Calculated properties

formula, space group, system, method, remark, result
Si-I, -, "arsenic substitutional adjacent to chlorine at an interstitial site, M_tot = 1 μ_B at q = +1, M_tot = 0 μ_B at q = 0, metastable state at q = 0", HSE06 hybrid DFT, "one charge is never the lowest (negative U); other motions may carry the capture; one vibration describes it poorly; such barriers missed their lab check, and real ones can be far lower", "Marcus hole-capture barrier, q = 0 0.28 eV"
amorphous oxide of In and Zn in the atomic ratio 1:2, -, "O atom (neighbours In at 2.06 Å (which has 3 O), In at 2.19 Å (6 O), In at 2.20 Å (6 O); 1.71 Å from the defect) at an O vacancy with two H 4.1 and 4.2 Å away (charge 0; as two H on metals; the missing O was bonded to 4 In; the metals nearest to the vacant site are In at 2.3 Å, In at 2.6 Å, In at 2.6 Å, In at 2.8 Å and Zn at 3.0 Å)", HSE06 ΔSCF on r²SCAN geometries, not checked against measurements; a learned potential made the glass, ΔBE(O 1s) relative to the O mean in the defect-free film -0.50 eV
near-interface H_i at the GaN(0001)/Al₂SiO₅ interface, -, "2.3 Å from interface 2 into the amorphous Al₂SiO₅ layer, N-polar GaN(0001̄) in contact with a-Al₂SiO₅, +1 charge state bonded to 2 O, -1 charge state bonded to 1 Al", HSE06 hybrid DFT, "one site in one model; a metastable level; the H stays a proton, with its electrons on the stack's own atoms; this method missed its lab check", "0/-1 CTL relative to the GaN VBM 1.14 eV; thermodynamic transition level (0/-1), energy below the conduction band edge of GaN 2.07 eV; thermodynamic transition level ε(0/-1) relative to the valence band maximum of amorphous Al₂SiO₅ 2.05 eV; (0/-1) charge transition level below the CBM of amorphous Al₂SiO₅ 3.66 eV"
Pca2_1 ZrO₂ (011) slab in vacuum (8 cation layers), -, "c as the polar axis, 1 surface oxygen exchanged one-for-one for NH on each side per 38 Å² cell", r²SCAN+rVV10, not checked against measurements; it may have no barrier to the lower form; sensitive to the arrangement of H; only metastable, vacuum-level shift on going from the negatively to the positively polarised face -1.07 eV
"bixbyite-phase Y₂O₃(111) after hydroxylation, with 3.1 OH/nm² in bridging positions", -, "O atom (in ClMoO2; bonded to Mo, and to Y of the surface) of reacted MoO2Cl2 (split into ClMoO2 (on O and Y) and Cl (on Y)), surface concentration Γ = 0.52 nm⁻²", r²SCAN+rVV10, other products may be lower, interatomic distance between bonded O and Mo atoms 1.75 Å; O–Y(surf) bond length 2.50 Å; vertical offset Δz from the highest non-H atom of the pre-adsorption surface 1.1 Å
gaseous Hdmap, -, name: 1-dimethylamino-2-propanol, G0W0@ωB97X-D3(BJ)//ωB97X-D3(BJ), -, "electron binding energy of occupied level 1, numbered downward from the highest with degenerate levels taken together 9.0 eV; electron binding energy of occupied level 2, numbered downward from the highest with degenerate levels taken together 10.3 eV; electron binding energy of occupied level 3, numbered downward from the highest with degenerate levels taken together 11.7 eV; electron binding energy of occupied level 4, numbered downward from the highest with degenerate levels taken together 12.7 eV; electron binding energy of occupied level 5, numbered downward from the highest with degenerate levels taken together 13.0 eV; electron binding energy of occupied level 6, numbered downward from the highest with degenerate levels taken together 13.5 eV"
"near-interface Ge vacancy, HfO₂/SiO₂ on (001) Si₀.₇₅Ge₀.₂₅ strained to the Si lattice", -, "Si₀.₇₅Ge₀.₂₅ side of interface 4 (lower (001) face, against SiO₂), 7.3 Å deep, coordinated by 1 Ge + 3 Si", HISS, one site in one model; the defect moves or rebonds away from this site; not converged with the cell's size; the same calculation in HSE06 missed its lab check, 0/-1 CTL relative to the Si₀.₇₅Ge₀.₂₅ VBM 0.41 eV; -1/-2 CTL relative to the Si₀.₇₅Ge₀.₂₅ VBM 0.91 eV
"SiFN(CH₃)₂/HfSi(210) adsorption system (Si-terminated surface, crystal axes chosen so that b < c < a)", -, -, rev-vdW-DF2, -, net charge of the adsorbed species by Bader analysis -0.40 e; ΔΦ (after minus before adsorption) at one adsorbate per 1.07 nm² -0.22 eV; maximum harmonic vibrational wavenumber of the adsorbate 3015 cm⁻¹
Sc in place of one Rh atom 5.2 Å below the Rh(110) surface, -, -, RPBE on rescaled rev-vdW-DF2 geometries, "the same calculation in rev-vdW-DF2 missed its lab check on pure metals; run without spin, though it may be magnetic", "substitutional formation energy E_form (Sc supplied by solid scandium, Rh removed to solid rhodium) -2.01 eV"
ordered Hf₀.₅Zr₀.₅O₂, Pc, "carbon-on-oxygen substitution adjacent to a lanthanum-on-hafnium substitution, chemically ordered alloy, most stable configuration at every charge state", DD-r²SCAN, not checked against measurements, "algebraically smallest eigenvalue of Pij, the elastic dipole tensor, in the -1 charge state with EF at the valence-band edge (positive if the crystal expands) 16.4 eV; intermediate principal value of the elastic dipole tensor (positive = expansive) for charge state -1, Fermi level at the VBM 21.3 eV; most positive principal value of the elastic dipole tensor for charge state -1, Fermi level pinned at the VBM (positive for an expansive defect) 34.8 eV"
bixbyite In₂O₃, -, "lanthanum-on-indium substitution, In site with C2 symmetry, charge state +2, free-carrier scattering neglected, defect concentration 1 × 10²⁰ cm⁻³", PBEsol (partly with r²SCAN force constants) + T-matrix and Boltzmann transport, "the same calculation in r2SCAN missed its lab check on dopants that give free carriers; the defect's scattering is probably a little low; rough, as an atom is too loosely held to be harmonic", "kL (T = 300 K, boundary scattering length 20 nm) 2.84 W m⁻¹ K⁻¹; kL (T = 300 K, boundary scattering length 100 nm) 3.93 W m⁻¹ K⁻¹; kL (T = 300 K, boundary scattering length 1000 nm) 5.60 W m⁻¹ K⁻¹"
H-terminated Ge(110) (one H per surface Ge atom), -, "etch step (*Ge)(*GeH)GeBr2 → the surface without it + GeBr2(g) (GeBr2 leaving; once the site has reacted with 1 HBr), simulation box with 1.36 nm² in-plane area", HSE06-D3(BJ)//r²SCAN+rVV10, r2SCAN+rVV10 missed its lab check on barriers, "activation energy barrier 1.15 eV; E(TS) − E(adsorbed products) 0.94 eV; overall barrier height (greatest energy of any state above any preceding one, desorption steps included) 1.15 eV"
rhombohedral Bi2Se3, R-3m, "Cu on Bi's site, in the growth that favours it most, with chemical potentials relative to the elements of -0.31 eV for Cu and -0.99 eV for Bi", r²SCAN+rVV10 with HSE06 band edges, not checked against measurements, defect formation energy at the valence band maximum (q = -2) 1.54 eV; energy of defect formation with the Fermi level at the gap centre 0.73 eV
α-quartz GeO₂, P3₁21, "aluminum-on-germanium substitution adjacent to a nitrogen-on-oxygen substitution, 0 charge state, S = 1, near-C1 symmetry", r²SCAN on HSE06 geometries, such values missed their lab check; not corrected for spin contamination, spin-spin contribution to the zero-field splitting D 51545 MHz; magnitude of the transverse zero-field splitting from dipolar spin-spin coupling alone 152 MHz
amorphous In-Ga-Zn oxide (In:Ga:Zn = 10:1:1), -, "O atom (of a hydroxyl; neighbours Zn at 2.05 Å (which has 5 O), In at 2.26 Å (6 O), In at 2.27 Å (6 O); H at 0.968 Å; 0.97 Å from the defect) at interstitial H (charge +1; as a hydroxyl; nearest metals Zn at 2.5 Å, In at 2.7 Å, In at 2.8 Å, In at 2.8 Å and In at 3.4 Å)", LAK ΔSCF on r²SCAN geometries, "a learned potential made the glass; without the cell's charged background, about 0.2 eV higher per unit of positive charge", ΔBE(O 1s) relative to the O mean in the defect-free film 1.95 eV
amorphous In-Ga-Zn oxide (In:Ga:Zn = 5:1:6), -, "Zn atom (bonded to 3 O; to 4 O without the defect; 1.68 Å from the defect) at an O vacancy (charge 0; the missing O was bonded to 4 Zn; nearest metals Zn at 1.6 Å, Zn at 1.6 Å, Zn at 1.7 Å, Zn at 2.1 Å and Ga at 3.5 Å)", r2SCAN meta-GGA, such values missed their lab check; a learned potential made the glass, ⁶⁷Zn quadrupolar coupling constant C_Q 9.1 MHz; EFG asymmetry parameter η 0.28
baddeleyite-type HfO₂, -, "carbon-on-oxygen substitution adjacent to a tungsten-on-hafnium substitution, energetically preferred configuration in each charge state", HSE06 hybrid DFT, the supercell may bias an open shell's anisotropy; not checked against measurements, "algebraically smallest eigenvalue of Pij, the elastic dipole tensor, in the -2 charge state with EF at the valence-band edge (positive if the crystal expands) 0.9 eV; intermediate principal value of the elastic dipole tensor (positive = expansive) for charge state -2, Fermi level at the VBM 1.9 eV; most positive principal value of the elastic dipole tensor for charge state -2, Fermi level pinned at the VBM (positive for an expansive defect) 11.7 eV"
amorphous oxide of Ga and Zn in the atomic ratio 1:1, -, "O atom (bonded to 2 Ga and 1 Zn; 2.70 Å from the defect) at an O vacancy (charge 0; the missing O was bonded to 2 Ga and 1 Zn; nearest metals Zn at 1.4 Å, Ga at 1.7 Å, Ga at 3.0 Å, Ga at 3.1 Å and Ga at 3.4 Å)", r2SCAN meta-GGA, such values missed their lab check; a learned potential made the glass, C_Q (e²qQ/h) of ¹⁷O 4.44 MHz; EFG asymmetry parameter η 0.85
wurtzite GaN, P6₃mc, "cadmium-on-gallium substitution adjacent to a tin-on-gallium substitution, energetically preferred configuration in each charge state", HSEsol, not checked against measurements, (+1/0) defect level above the top of the valence band 0.06 eV; ∂(ε(+1/0) − E_VBM)/∂P -4 meV/GPa; d[EC − ε(+1/0)]/dP 40 meV/GPa
an extra Mo atom in hydrogenated amorphous silicon carbonitride (SiCN:H) with 21% H, -, "charge 0, mean over cells", DD-PBE0 on r²SCAN geometries, "not checked against measurements; the glass is a bond-switching model; the guest binds to a flaw of the glass in some cells; a lower path may be missing; the glass settles at the lowest site, which raises the barrier", overall barrier to travel 10 Å from the most stable position 5.68 eV
amorphous oxide of Ga and Zn in the atomic ratio 2:1, -, "Zn atom (bonded to 4 O; 3.25 Å from the defect) at an O vacancy holding one H (charge +1; as H on metal; the missing O was bonded to 2 Ga and 2 Zn; nearest metals Ga at 2.2 Å, Zn at 2.4 Å, Ga at 2.4 Å, Zn at 2.6 Å and Ga at 3.5 Å)", r2SCAN meta-GGA, "not checked against measurements; a learned potential made the glass; without the cell's charged background, about 0.2 eV higher per unit of positive charge; with the core hole its sign may differ", "Zn 1s XPS binding energy shift (initial-state approximation) referenced to the mean of all Zn sites in the defect-free film -0.12 eV; initial-state contribution to the Zn 1s binding energy shift, referenced to the same atom with no defect present 0.42 eV"
clean platinum (111) surface, -, "ordered monolayer of the thiol C10H5F17S (R-SH → RS* + ½ H2, R = 1H,1H,2H,2H-perfluorodecyl), 2.5 × 10¹⁴ molecules/cm², 1 per cell", rev-vdW-DF2, -, tail gauche bond count 0 per cell; avg. no. of bonds to substrate 2 per molecule; average length of the bonds between the molecule's sulfur and surface platinum 2.31 Å
amorphous oxide of Ga and Zn in the atomic ratio 1:5, -, "O atom (neighbours Zn at 1.89 Å (which has 4 O), Ga at 1.90 Å (5 O), Zn at 1.94 Å (4 O); 3.5 Å from the defect) at an O vacancy (charge 0; the missing O was bonded to 1 Ga and 3 Zn; nearest metals Zn at 1.6 Å, Ga at 1.6 Å, Zn at 2.4 Å, Zn at 2.4 Å and Ga at 3.2 Å)", LAK with a full core hole on r²SCAN geometries, such values missed their lab check; a learned potential made the glass, O K-edge absorption onset shift relative to the same atom without the defect -0.36 eV; O K-edge absorption centroid shift relative to the same atom without the defect 0.29 eV
amorphous In-Ga-Zn oxide (In:Ga:Zn = 2:1:3), -, "O atom (bonded to 1 In, 1 Ga and 2 Zn at 1.84 to 2.25 Å), defect-free, quenched sample 6", r²SCAN with semicore states, "such values missed their lab check; a learned potential made the glass; the sign means little, as η is near 1", C_Q (e²qQ/h) of ¹⁷O 2.08 MHz
NbC, Fm3̄m, "vacancy-mediated chromium diffusion, occupying the Nb lattice site, associated with a missing Nb atom", optB86b-vdW on r²SCAN geometries, -, magnetic moment of Cr at the transition state 0.11 μB
amorphous SiO₂ surface at a coverage of 4.1 Si-CH₃ groups per nm², -, "N atom (in a molecule with no bond to the surface; bonded to 2 C and Hf; one of 3 alike) of intact adsorbed HfCp(NMe2)3, surface concentration Γ = 0.69 nm⁻²", HSE06 ΔSCF on r²SCAN+rVV10 geometries, "not checked against measurements; one small patch, and a learned potential made the glass", "core-level N 1s binding-energy shift relative to N bonded to 2 C and Hf in gaseous HfCp(NMe2)3, a mean over 3 such atoms -0.74 eV"
perovskite BaTiO3 with 4 Na for Ba and 4 Nb for Ti in 8 formula units, -, "one quasi-random cell, stress-free, space group Cc", r²SCAN+rVV10, not checked against measurements, average Nb bond length 1.972 Å; shortest nearest-neighbour bond length at Nb sites 1.858 Å; Nb-site ECoN 5.6; Δr_max(Nb) from the ideal site 0.18 Å; Δr_max(O) from the ideal site 0.06 Å
bare (111) facet of bixbyite-structured Sc₂O₃, -, "reaction Sc* + WCl6(g) → [1 W in Sc's place, with 3 Cl adsorbed]* + ScCl3(g) at a top Sc atom (originally bonded to 5 O), periodic surface cell, 1.67 nm² in area", r²SCAN+rVV10, not checked against measurements, ΔE_conv -5.36 eV
amorphous In-Ga-Zn oxide (In:Ga:Zn = 1:3:6), -, "Zn atom (bonded to 4 O; 3.87 Å from the defect) at interstitial H (charge -1; as a hydroxyl; nearest metals Ga at 2.5 Å, Zn at 2.5 Å, In at 3.0 Å, In at 3.0 Å and Ga at 3.0 Å)", LAK on r²SCAN geometries, "such values missed their lab check; a learned potential made the glass; it may ionize in a larger cell; metals trap two of the electrons, and in HSE06 such forms are almost never as stable as charge +1", ⁶⁷Zn quadrupolar coupling constant C_Q 18.8 MHz
amorphous oxide of Ga and Zn in the atomic ratio 5:1, -, "O atom (bonded to 3 Ga; 2.91 Å from the defect) at an O vacancy holding one H (charge -1; as H on metal; the missing O was bonded to 3 Ga; nearest metals Ga at 1.5 Å, Ga at 1.5 Å, Ga at 1.8 Å, Ga at 3.3 Å and Ga at 3.5 Å)", r2SCAN meta-GGA, such values missed their lab check; a learned potential made the glass; metals trap two of the electrons, C_Q (e²qQ/h) of ¹⁷O 6.53 MHz; EFG asymmetry parameter η 0.45
clean GaAs(110) slab, -, "N atom (bonded to H and 2 C, and to Ga of the surface) of intact adsorbed HNMe2, surface concentration Γ = 0.74 nm⁻²", HSE06 ΔSCF on r²SCAN+rVV10 geometries, not checked against measurements, N 1s BE shift relative to N bonded to H and 2 C in gaseous HNMe2 0.45 eV
Mo(NH₃)(PF₃)₄ on Mo/N-terminated β-Mo₂N(001), -, -, rev-vdW-DF2, "some starts fell apart, so it may be short-lived", d_min(Mo_ads-Mo_surf) 3.23 Å; smallest bond length between F of the adsorbate and Mo of the surface 2.25 Å; maximum Mo–P bond distance in the adsorbate 2.32 Å; maximum F–P bond distance in the adsorbate 1.72 Å; Mo-N bond length of the adsorbed species 2.34 Å